{"formula": "Ta₂CrCo₃", "sg": "#166", "xc": "HSE06", "volume per atom [Å³ per atom]": 12.5}
{"formula": "BaAgGe₃", "sg": "#42", "xc": "PBEsol", "volume per atom [Å³ per atom]": 22.2}
{"formula": "PtN₂", "sg": "#205", "case": "uniaxial strain ε = +0.75% along [001]", "xc": "PBEsol", "volume per atom [Å³ per atom]": 9.3}
{"formula": "Pd₃HfSe₅", "sg": "#146", "xc": "MACE-MPA-0 (machine-learned potential)", "volume per atom [Å³ per atom]": 20.3}